Computed values

- amorphous C:H (47 at.% H, 1.506 g/cc): r²SCAN+rVV10 (remark: a learned potential made the glass; this method failed its lab check; its conductivities tend to be low) Allen-Feldman thermal conductivity at 300 K 0.657 W/(m K), thermal diffusivity at 300 K 0.389 mm²/s